Simulation summary

DFT (LDA) predicts that MgCdPbHgSe4 in I-4 (remark: doubtful: the cell and its end members may not have kept one structure) has a MgCd2HgSe4–MgPb2HgSe4 mixing energy (I-42m endmembers as reference) of 3.134 meV per atom.